{"formula": "MgCd2ZnTe4", "sg": "P3m1", "xc": "DFT (r2SCAN)", "electron band mass [m_0]": 0.13}
{"formula": "SnGeSi4O12", "sg": "C2", "xc": "DFT (PBE)", "remark": "doubtful", "harmonic average of the effective mass of holes over crystal directions [m_0]": 3.158}
{"formula": "Al3PAs2", "sg": "Imm2", "case": "at 1.5 GPa", "xc": "GFN1-xTB (tight binding)", "remark": "without LO-TO splitting", "top zone-centre optical mode [cm⁻¹]": 420}
{"formula": "Co3Cu2", "sg": "P-3m1", "case": "under uniaxial strain of +3.6% in the [0001] direction", "xc": "BLYP", "density of states within about 0.2 eV of the Fermi energy [states/eV per atom]": 0.700, "spin polarisation of the electronic states near the Fermi level [%]": -53.46, "largest on-site spin moment [μB]": 1.552}
{"formula": "CuAu-ordered InGaSb2", "sg": "P-4m2", "xc": "DFT (PBEsol)", "wavenumber of the lowest-lying optical phonon at the Brillouin zone centre (negative if imaginary) [cm⁻¹]": 41.79}
{"formula": "c-hafnium(IV) nitride", "case": "(111) biaxial strain, ε = -2%", "xc": "DFT (PBE)", "harmonic average of the effective mass of holes over crystal directions [m_0]": 0.549, "direction-averaged in-plane stress σip (positive for tension) [GPa]": -9.868}
{"formula": "MgPb", "sg": "P4/mmm", "xc": "DFT (PBE)", "cell volume per atom [Å³ per atom]": 26.4}
{"formula": "InAlSb2", "sg": "P3m1", "case": "+1% uniaxial strain along [11-20]", "xc": "DFT (r2SCAN)", "average lateral strain [%]": -0.248}
{"formula": "15R-silicon carbide", "sg": "R3m", "case": "(0001) biaxial strain, ε = -0.75%", "xc": "PET-OMat-S (machine-learned potential)", "elastic strain energy [meV/atom]": 2.182, "direction-averaged in-plane stress σip (positive for tension) [GPa]": -4.498}
{"formula": "ZnZrI6", "sg": "R3", "xc": "DFT-LDA", "remark": "doubtful: it includes the strain energy of another functional's geometry", "formation energy [eV per atom]": -1.11}
{"formula": "In2AlSb3", "sg": "P3m1", "xc": "PET-OMAD-S (machine-learned potential)", "elastic modulus C44 [GPa]": 20.90, "isotropic Poisson ratio (VRH)": 0.279, "calculated Vickers hardness (empirical relation) [GPa]": 3.582, "longitudinal sound speed in the polycrystalline material [km s⁻¹]": 3.834, "aggregate shear-wave velocity VS [km s⁻¹]": 2.122, "Debye temperature from elastic wave velocities [K]": 220.2}
{"formula": "Al2SbAs", "sg": "P-4m2", "xc": "DFT (r2SCAN)", "calculated lowest direct bandgap [eV]": 1.195}
{"formula": "BaSrF2Cl2", "sg": "Imma", "case": "under uniaxial strain of +1% in the [010] direction", "xc": "HSE06@PBE", "calculated band gap [eV]": 7.10}
{"formula": "InB5N3P3", "sg": "P3m1", "xc": "DFT-LDA", "cell volume per atom [Å³ per atom]": 9.9}
{"formula": "Cu3S2Se", "sg": "P3m1", "case": "at 3 GPa", "xc": "DFT (PBEsol)", "unit cell dimension a [Å]": 3.643, "lattice constant c [Å]": 8.992, "theoretical density [g/cm3]": 5.363, "average nearest-neighbour interatomic distance [Å]": 2.208, "mean bond length between the Cu site and its 4 nearest neighbours [Å]": 2.240}
{"formula": "Ge2Bi2Te5", "sg": "Cm", "case": "+3% biaxial strain in (010), no Poisson relaxation", "xc": "DFT (PBE)", "elastic strain energy [meV/atom]": 8.213, "direction-averaged in-plane stress σip (positive for tension) [GPa]": 1.256}